DFT results

| crystal | system | theory | remark | ΔG° at 25 °C [kJ mol⁻¹] |
|---|---|---|---|---|
| aqueous conversion of [MoO2(C2H4NO2)(C2H5NO2)(OH)] (distorted octahedral, singlet, ligand bound by 1 amine N and 2 carboxyl O, protonated at amine N) to [MoO2(C2H5NO2)2(OH)2] (octahedral, singlet, ligand bound by 2 carboxyl O, protonated at amine N ×2) | balanced by liquid water; ligand, in any protonation state: glycinate | LC-ωPBE-D3(BJ)/SMD//B3LYP-D4 with no outer waters | not checked against measurements | 39.8 |
| aqueous conversion of [MoCl2(OH)3(H2O)]⁻ (distorted octahedral, triplet) to [MoOCl2(OH)(H2O)]⁻ (trigonal bipyramidal, singlet) | balanced by liquid water | LC-ωPBE-D3(BJ)/SMD//B3LYP-D4 with no outer waters | not checked against measurements | 35.4 |
| aqueous conversion of [Zn(C2H4NO2)2(H2O)2] (octahedral, singlet, ligand bound by 2 amine N and 2 carboxyl O) to [Zn(C2H4NO2)2] (tetrahedral, singlet, ligand bound by 2 amine N and 2 carboxyl O) | balanced by liquid water; ligand, in any protonation state: glycinate | ωB97M-V/SMD//B3LYP-D4 with no outer waters | not checked against measurements | -3.3 |
| aqueous conversion of [Zn(C2H7O7P2)(H2O)4]⁺ (octahedral, singlet, ligand bound by 2 phosphoryl O, protonated at alcohol O and phosphoryl O ×3) to [Zn(C2H7O7P2)(H2O)4]⁺ (octahedral, singlet, ligand bound by 1 alcohol OH and 1 phosphoryl O, protonated at coordinated alcohol O and phosphoryl O ×3) | ligand, in any protonation state: 1-hydroxyethane-1,1-diphosphonate | ωB97M-V/SMD//B3LYP-D4 with no outer waters | not checked against measurements | 0.1 |
| the aqueous conversion of [In(C6H4NO2)(H2O)4]²⁺ (octahedral, singlet, ligand bound by 1 carboxyl O and 1 ring N) to [In(C6H5NO2)(OH)(H2O)4]²⁺ (octahedral, singlet, ligand bound by 1 carboxyl O, protonated at ring N) | balanced by liquid water; ligand, in any protonation state: picolinate | LC-ωPBE-D3(BJ)/SMD//B3LYP-D4 with no outer waters | not checked against measurements | 32.9 |
| aqueous conversion of [Hf(H3SiO4)(OH)3(H2O)2] (distorted octahedral, singlet, ligand bound by 1 O, protonated at O ×3) to [Hf(H3SiO4)(OH)3(H2O)] (trigonal bipyramidal, singlet, ligand bound by 1 O, protonated at O ×3) | balanced by liquid water; ligand, in any protonation state: silicate | LC-ωPBE-D3(BJ)/SMD//B3LYP-D4 with no outer waters | not checked against measurements | 7.3 |
| the aqueous conversion of [WO2(C4H3O6)(OH)(H2O)]²⁻ (distorted octahedral, singlet, ligand bound by 1 alcohol O and 1 carboxyl O, protonated at alcohol O) to [WO2(C4H3O6)(OH)]²⁻ (octahedral, singlet, ligand bound by 1 alcohol O and 2 carboxyl O, protonated at alcohol O) | balanced by liquid water; ligand, in any protonation state: L-tartrate | ωB97M-V/SMD//B3LYP-D4 with no outer waters | not checked against measurements | -15.7 |
| the aqueous conversion of [Cu(C3H4N2)(OH)(H2O)3]⁺ (square pyramidal, doublet, ligand bound by 1 ring N, protonated at ring N) to [Cu(C3H4N2)(OH)(H2O)4]⁺ (octahedral, doublet, ligand bound by 1 ring N, protonated at ring N) | balanced by liquid water; ligand, in any protonation state: imidazole | PBE0-D3(BJ)/SMD//B3LYP-D4 with no outer waters | not checked against measurements | 8.6 |
| the aqueous conversion of [NiF2(OH)(H2O)3]⁻ (distorted octahedral, triplet) to [NiF2(OH)(H2O)2]⁻ (square pyramidal, triplet) | balanced by liquid water | ωB97M-V/SMD//B3LYP-D4 with no outer waters | not checked against measurements | 0.5 |
| aqueous conversion of [In(NH3)4(H2O)2]³⁺ (octahedral, singlet) to [In(NH3)4(H2O)]³⁺ (trigonal bipyramidal, singlet) | balanced by liquid water | r2SCAN-D4/SMD//B3LYP-D4 with no outer waters | not checked against measurements | 25.8 |
| aqueous conversion of [RuO2F3(H2O)]⁻ (distorted octahedral, triplet) to [RuO2F3]⁻ (trigonal bipyramidal, singlet) | balanced by liquid water | LC-ωPBE-D3(BJ)/SMD//B3LYP-D4 with no outer waters | not checked against measurements | 13.4 |
| the aqueous conversion of [Cu(C5H7O2)(OH)]⁻ (T-shaped, singlet, ligand bound by 2 carbonyl O) to [Cu(C5H7O2)(OH)]⁻ (linear, singlet, ligand bound by 1 carbonyl O) | ligand, in any protonation state: acetylacetonate | r2SCAN-D4/SMD//B3LYP-D4 with no outer waters | not checked against measurements | 4.9 |
| aqueous conversion of [CoCl2(OH)(H2O)2]⁻ (trigonal bipyramidal, quartet) to [CoCl2(OH)(H2O)]⁻ (tetrahedral, quartet) | balanced by liquid water | ωB97M-V/SMD//B3LYP-D4 with 12 explicit outer waters and a learned potential's vibrations | not checked against measurements; unsure by about 10 kJ/mol | 3.0 |
| aqueous conversion of [Sr(NO3)(H2O)8]⁺ (capped square antiprismatic, singlet, ligand bound by 1 O) to [Sr(NO3)(H2O)7]⁺ (tricapped trigonal prismatic, singlet, ligand bound by 2 O) | balanced by liquid water; ligand, in any protonation state: nitrate | r2SCAN-D4/SMD//B3LYP-D4 with no outer waters | not checked against measurements | -13.1 |
| aqueous conversion of [Mg(C6H4O2)(H2O)4] (octahedral, singlet, ligand bound by 2 phenolic O) to [Mg(C6H5O2)(OH)(H2O)3] (octahedral, singlet, ligand bound by 1 phenolic O and 1 phenolic OH, protonated at coordinated phenolic O) | balanced by liquid water; ligand, in any protonation state: catecholate | r2SCAN-D4/SMD//B3LYP-D4 with no outer waters | not checked against measurements | 27.8 |
| aqueous conversion of [Hf(HPO4)(OH)3(H2O)2]⁻ (distorted octahedral, singlet, ligand bound by 1 phosphoryl O, protonated at phosphoryl O) to [Hf(HPO4)(OH)3(H2O)]⁻ (octahedral, singlet, ligand bound by 2 phosphoryl O, protonated at phosphoryl O) | balanced by liquid water; ligand, in any protonation state: phosphate | LC-ωPBE-D3(BJ)/SMD//B3LYP-D4 with no outer waters | not checked against measurements | 2.1 |
| aqueous conversion of [Zn(NH3)2(H2O)4]²⁺ (octahedral, singlet) to [Zn(NH3)2(H2O)3]²⁺ (trigonal bipyramidal, singlet) | balanced by liquid water | r2SCAN-D4/SMD//B3LYP-D4 with no outer waters | not checked against measurements | -5.0 |
| aqueous conversion of [Fe(C4H5O4)(OH)(H2O)4]⁺ (octahedral, sextet, ligand bound by 1 carboxyl O, protonated at carboxyl O) to [Fe(C4H4O4)(H2O)4]⁺ (octahedral, sextet, ligand bound by 2 carboxyl O) | balanced by liquid water; ligand, in any protonation state: succinate | r2SCAN-D4/SMD//B3LYP-D4 with no outer waters | not checked against measurements | 11.1 |
| aqueous conversion of [Cu(C2H2O2S)(H2O)2]⁻ (distorted T-shaped, singlet, ligand bound by 1 thiol S) to [Cu(C2H2O2S)(H2O)]⁻ (T-shaped, singlet, ligand bound by 1 carboxyl O and 1 thiol S) | balanced by liquid water; ligand, in any protonation state: thioglycolate | ωB97M-V/SMD//B3LYP-D4 with no outer waters | not checked against measurements | -10.4 |
| aqueous conversion of [WO3(C2H4NO2)(OH)]²⁻ (distorted octahedral, singlet, ligand bound by 1 amine N and 1 carboxyl O) to [WO2(C2H4NO2)(OH)3]²⁻ (octahedral, singlet, ligand bound by 1 amine N) | balanced by liquid water; ligand, in any protonation state: glycinate | LC-ωPBE-D3(BJ)/SMD//B3LYP-D4 with no outer waters | not checked against measurements | 23.8 |
| aqueous conversion of [Fe(C6H4O2)(H2O)4] (octahedral, quintet, ligand bound by 2 phenolic O) to [Fe(C6H4O2)(H2O)3] (trigonal bipyramidal, quintet, ligand bound by 2 phenolic O) | balanced by liquid water; ligand, in any protonation state: catecholate | ωB97M-V/SMD//B3LYP-D4 with no outer waters | not checked against measurements | 4.3 |
| aqueous conversion of [Mn(NH3)2(OH)(H2O)3]⁺ (octahedral, sextet) to [Mn(NH3)2(OH)(H2O)]⁺ (tetrahedral, sextet) | balanced by liquid water | ωB97M-V/SMD//B3LYP-D4 with 12 explicit outer waters and a learned potential's vibrations | not checked against measurements; unsure by about 10 kJ/mol | 36.0 |
| aqueous conversion of [Cd(NH2OH)2(H2O)5]²⁺ (distorted pentagonal bipyramidal, singlet, ligand bound by 1 O on N and 1 amine N, protonated at O on N and amine N) to [Cd(NH2OH)2(H2O)3]²⁺ (trigonal bipyramidal, singlet, ligand bound by 2 amine N, protonated at O on N ×2) | balanced by liquid water; ligand, in any protonation state: hydroxylamine | LC-ωPBE-D3(BJ)/SMD//B3LYP-D4 with no outer waters | not checked against measurements | -9.3 |
| aqueous conversion of [Cu(C6H5O2)(H2O)3]⁺ (square pyramidal, doublet, ligand bound by 1 phenolic O and 1 phenolic OH, protonated at coordinated phenolic O) to [Cu(C6H5O2)(H2O)5]⁺ (octahedral, doublet, ligand bound by 1 phenolic O, protonated at phenolic O) | balanced by liquid water; ligand, in any protonation state: catecholate | r2SCAN-D4/SMD//B3LYP-D4 with no outer waters | not checked against measurements | -2.8 |